First-principles data

Formula & Symmetry & Theory & Result \\
\hline
CuO$_6$Sb$_2$V & No. 14 & r²SCAN & total magnetic moment per atom 0.00 μB per atom \\
MoPdTe$_4$ & No. 10 & rev-vdW-DF2 & ΔE$_f$ -0.11 eV atom⁻¹ \\